Simulation summary

Q: What does DFT (r2SCAN) give for Y2Mg3In4 in Cmce?
A: The unscreened free-electron (Drude) plasma energy is 3.38 eV, the minimum Drude plasma frequency over polarization directions is 2.65 eV, the lowest plasmon energy ħω_pl is 11.90 eV, the localised surface plasmon Q factor (−ε1/ε2) for 633 nm light is 0.27, the αs (opaque sample) is 36 % and the visible light transmission (VLT) through a 10 nm film is 20 %.

Q: What does DFT (r2SCAN) give for CaIn3Sn2 in Cmmm?
A: The unscreened free-electron (Drude) plasma energy is 6.14 eV, the minimum Drude plasma frequency over polarization directions is 5.83 eV, the lowest plasmon energy ħω_pl is 11.97 eV, the localised surface plasmon Q factor (−ε1/ε2) for 633 nm light is 1.6, the αs (opaque sample) is 17 % and the visible light transmission (VLT) through a 10 nm film is 16 %.

Task: estimate the DFT (r2SCAN) result for IrPdZn6 in Pmm2.
Answer: unscreened free-electron (Drude) plasma energy 5.69 eV, minimum Drude plasma frequency over polarization directions 3.97 eV, lowest plasmon energy ħω_pl 14.56 eV, localised surface plasmon Q factor (−ε1/ε2) for 633 nm light 0.43, αs (opaque sample) 36 % and visible light transmission (VLT) through a 10 nm film 27 %

Task: estimate the DFT (r2SCAN) result for Mg2Pt3Zn in P-3m1.
Answer: unscreened free-electron (Drude) plasma energy 6.99 eV, minimum Drude plasma frequency over polarization directions 6.90 eV, lowest plasmon energy ħω_pl 16.77 eV, localised surface plasmon Q factor (−ε1/ε2) for 633 nm light 0.70, αs (opaque sample) 29 % and visible light transmission (VLT) through a 10 nm film 32 %

Task: estimate the r2SCAN+rVV10 result for NpPo in R-3m.
Answer: unscreened free-electron (Drude) plasma energy 2.56 eV, minimum Drude plasma frequency over polarization directions 2.39 eV, lowest plasmon energy ħω_pl 11.06 eV, αs (opaque sample) 56 %, visible light transmission (VLT) through a 10 nm film 53 % and spectral width of the hyperbolic regime 0.00 eV

Task: estimate the DFT (r2SCAN) result for Ba2IrGa7 in P-4m2.
Answer: unscreened free-electron (Drude) plasma energy 3.79 eV, minimum Drude plasma frequency over polarization directions 2.60 eV, lowest plasmon energy ħω_pl 12.01 eV, localised surface plasmon Q factor (−ε1/ε2) for 633 nm light 0.44, αs (opaque sample) 38 % and visible light transmission (VLT) through a 10 nm film 25 %

Q: What does DFT (r2SCAN) give for HfTi2AlC in P4/mmm?
A: The unscreened free-electron (Drude) plasma energy is 3.35 eV, the minimum Drude plasma frequency over polarization directions is 3.21 eV, the lowest plasmon energy ħω_pl is 10.21 eV, the αs (opaque sample) is 51 %, the visible light transmission (VLT) through a 10 nm film is 20 % and the spectral width of the hyperbolic regime is 0.00 eV.

Task: estimate the DFT (r2SCAN) result for Sr2Ir4GaSn3 in P-4m2.
Answer: unscreened free-electron (Drude) plasma energy 3.78 eV, minimum Drude plasma frequency over polarization directions 2.80 eV, lowest plasmon energy ħω_pl 12.92 eV, localised surface plasmon Q factor (−ε1/ε2) for 633 nm light 0.21, αs (opaque sample) 41 % and visible light transmission (VLT) through a 10 nm film 28 %